Formula, Space group, Case, Method, Remark, Result, experiment
BaSrCeO4, Pmc21, -, r²SCAN, -, E_f -3.28 eV per atom, -
fluorite-type cobalt disilicide, Fm-3m, spin-orbit: if heavy, isotropic Eliashberg theory in r2SCAN, -, isotropic Eliashberg T_c 0.4 K, superconducting temperature 1.22 K
eskolaite (chromium sesquioxide), -, "double counting: following, kelvin: 600", "r2SCAN+DMFT at 600 K, paramagnetic", -, PM-state E_gap (DMFT) 2.5 eV; largest screened local moment along one axis from paramagnetic DMFT 2.89 μ_B; largest equal-time local moment ⟨m_z²⟩^(1/2) from dynamical mean-field theory (DMFT) 3.03 μ_B, "Cr2O3 (eskolaite, R-3c): band gap 3.5 eV"
Ba9Pb16Zr6Ti2O25Se2S14, Fmm2, -, r²SCAN, -, formation energy ΔE_cp relative to the most competing phases 13 meV/atom, -
AlSbO4, P-421m, -, r²SCAN, -, mass density 5.76 g cm⁻³; formation energy ΔE_cp relative to the most competing phases 28 meV/atom; cohesive energy (E_coh) 5.20 eV per atom, -
KCdInAs2, Pnma, -, HSE06+D3, -, E_f -0.41 eV per atom, -
Li3PbBi3Te7, R3, "temperature: 600, bands: hse06, carriers: electrons, doping: 19", strained cells' stresses (r2SCAN), -, AMSET input longitudinal modulus 49 GPa, -
Rb2BrCl5, Pmc21, (001) face, r2SCAN+rVV10, -, surface energy per unit area 0.22 J m⁻², -
Sc4Zr2SiS5, C2/m, (10-1) surface, r²SCAN, -, surface energy per unit area 0.76 J m⁻², -
Cu2MgIn2S5, Cm, -, r²SCAN, -, K_0 70 GPa, -
LuAg3Te3, R-3, "bands: hse06, direction: fastest, kelvin: 300, field: 100, length: 50", ensemble Monte Carlo (on r2SCAN's valleys corrected by HSE06), -, electron ⟨v⟩ over the first 50 nm travelled at F = 100 kV/cm 0.70 10⁷ cm/s; Monte Carlo electron mobility along the field 920 cm²/Vs, -
AgInMo2O8 (silver indium molybdate), P2/c, -, HSE06, -, E_f -1.64 eV per atom, -
La3Ag, Pm-3m, (111) face, r2SCAN+rVV10, perhaps lowered by a distortion, surface energy per unit area 0.92 J m⁻², -
cubic perovskite potassium metatantalate, -, (100) face, r²SCAN, may be polar, surface energy per unit area 1.49 J m⁻², -
BaPtBi, P-6m2, -, r2SCAN+rVV10, -, shear modulus G 20 GPa; E 54 GPa, -
MgNb2N3, P63/mcm, -, r²SCAN, -, V/N 10.3 Å^3/atom, -